Within r²SCAN, Ge dangling bond back-bonded to two Ge and one O near the Al2O3/Ge(001) interface (0.9 Å into the Ge from interface 1, the upper (001) face of Ge against Al2O3, total charge -1, reaction: Ge-H + H in a bond of the channel → bare Ge + H2) (remark: one path at one site in one model; not checked against measurements) is found to have an energy of the transition state relative to the neutral dangling bond alone, H2 in the gas and an electron at the conduction edge of Ge of 1.32 eV and an energy of the final state relative to the neutral dangling bond alone, H2 in the gas and an electron at the conduction edge of Ge of -0.33 eV.